Simulation summary

PBE+U run on Na4V3MnO8 (P-1) finished: ΔEf = -2.26 eV per atom
SevenNet-0 (machine-learned potential) run on ScB₅P₆ (#38) (remark: doubtful: it includes the strain energy of another functional's geometry) finished: ΔEf = 0.21 eV per atom
PET-OMat-S (machine-learned potential) run on K2SeBr3I3 (R3m) finished: ΔEf = -0.89 eV per atom
DFT (LDA) run on MgZnO2 (P3m1) finished: ΔEf = -2.19 eV per atom
rev-vdW-DF2 run on Si2C3 (R3m) finished: ΔEf = 0.41 eV per atom
DFT-PBEsol run on orthorhombic iron disulphide finished: ΔEf = -0.73 eV per atom [observed: formation enthalpy = -169.4 kJ/mol (marcasite, 298 K)]
r2SCAN+rVV10 run on PbVCSn (#25) (remark: doubtful: it includes the strain energy of another functional's geometry) finished: ΔEf = 0.61 eV per atom
DFT-PBEsol run on TiSiC₂ (#156) finished: ΔEf = -0.14 eV per atom
DFT-PBEsol run on HfVO4 (P21/c) finished: ΔEf = -2.98 eV per atom
TPSS run on K₂ClBr (#166) finished: ΔEf = -1.93 eV per atom
DFT-PBEsol run on MgCdS₂ (#123) finished: ΔEf = -1.01 eV per atom
LAK run on HfMoCN (Pm) (remark: doubtful: it includes the strain energy of another functional's geometry) finished: ΔEf = -0.61 eV per atom
DFT-PBE run on CdZnSeS (#24) finished: ΔEf = -0.69 eV per atom
DFT (LDA) run on Ge4Sb3Br3 (P21/m) (remark: doubtful: it includes the strain energy of another functional's geometry) finished: ΔEf = -0.14 eV per atom
DFT-PBE run on Ba₂ZrNbO₆ (#225) finished: ΔEf = -3.09 eV per atom
PET-OMAD-S (machine-learned potential) run on In2S (Pn-3m) finished: ΔEf = 0.33 eV per atom